Simulation summary

The etch step (*O)3Si(NH2) + HCl(g) → (*O)2SiCl(NH2) + *OH (HCl breaking the Si-O back bond) on NH2-terminated α-cristobalite SiO2(101) at 4.9 NH2 nm⁻² (in-plane cell area of 1.63 nm²) was studied in HSE06-D3(BJ)//r2SCAN+rVV10 with a CCSD(T) cluster correction (remark: not checked against measurements; the surface is metastable, as it has a lower form), where its E(product) − E(separated reactants) equals 0.88 eV.
A surface Hf atom (bonded to 5 O, and to 2 O of the adsorbate; 0.8 Å below the adsorbate-free surface's top heavy atom) beside reacted Si(OEt)4 (split into C6H15O3Si (on Hf and O) and C2H5O (on Hf)) on pristine monoclinic HfO2(001) (adsorption density 0.95 nm⁻²) was studied in r2SCAN ΔSCF on r2SCAN+rVV10 geometries (remark: its lab check passed, but had no case like this; the surface is metastable, as it has a lower form; other products may be lower; less sure for a transition metal in a compound), where its Hf 4f7/2 relative binding energy (substrate line set to zero) equals 0.20 eV, its initial-state contribution to the Hf 4f7/2 core-level shift relative to the substrate peak equals 0.10 eV and its relaxation contribution to the Hf 4f7/2 chemical shift with respect to the substrate peak equals 0.10 eV.
rhombohedral Ga2O3 [R-3c, #167] (corundum phase, under uniaxial tensile stress in the [10-10] direction) was studied in r²SCAN, where its true stress at 1% tensile strain equals 2.89 GPa, its true stress at 2.5% tensile strain equals 6.94 GPa, its true stress at 5% tensile strain equals 12.4 GPa, its true stress at 7.5% tensile strain equals 16.0 GPa, its true stress at 8.8% tensile strain equals 16.8 GPa and its true stress at 10% tensile strain equals 16.9 GPa.
Within r2SCAN+rVV10, a loss peak (mostly the umbrella of CH3 bonded to C) in the infrared difference spectrum (after less before, reacting groups only, field normal to the surface, 20 cm-1 line width) of the step ZnEt* → Zn* + Et* (earlier: ZnEt2 dissociates at its bond to Et) on bare Ir(111) surface (simulation cell of 1.0 nm²) (remark: such values missed their lab check in r2SCAN+rVV10; noisy force constants; the product may have lower forms) is found to have a harmonic wavenumber of 1389 cm-1.